Calculated properties

Ru at the coincidence interface of Ir(111) with β-Si3N4(0001), one solute atom per 1.60 nm², matched at 25:3 surface cells, rotated by 30°, Si3N4 strained by 3.2% and 3.2% by r2SCAN (remark: not checked against measurements; an idealized interface, with no sites tried inside the Si3N4; the fracture surfaces are metastable) -> E$_{seg}$^FS, solute from a bulk substitutional site in Ir to the Ir fracture surface (negative = binding) -0.11 eV
Ta at the coincidence interface of Ir(111) with Ta-terminated WC-type TaN(0001), one solute atom per 1.02 nm², matched at 16:13 surface cells, rotated by 13.9°, TaN strained by 2.7% and 2.7% by r2SCAN (remark: not checked against measurements; an idealized interface, with no sites tried inside the TaN; the host has moments that may be an artifact; the conductor would break within itself first) -> E$_{seg}$^FS, solute from a bulk substitutional site in Ir to the Ir fracture surface (negative = binding) -0.25 eV
Cu at the Ir(111)/Ti(0001) coincidence interface, one solute atom per 1.02 nm², matched at 16:13 surface cells, rotated by 13.9°, Ti strained by 2.7% and 2.7% by r2SCAN (remark: not checked against measurements; an idealized interface, with no sites tried inside the Ti; the interface's composition is only metastable; a lower structure may exist; the conductor would break within itself first) -> E$_{seg}$^FS, solute from a bulk substitutional site in Ir to the Ir fracture surface (negative = binding) -0.44 eV
Ru at the coherent interface of Ir(111) with Ru(0001), one solute atom per 0.77 nm², matched at 1:1 surface cells, rotated by 0°, Ru strained by 0.5% and 0.5% by r2SCAN (remark: not checked against measurements; an idealized interface, with no sites tried inside the Ru; the conductor would break within itself first) -> free-surface segregation energy E$_{seg}$ (substitutional site in bulk Ir → Ru fracture surface, negative if bound) 1.48 eV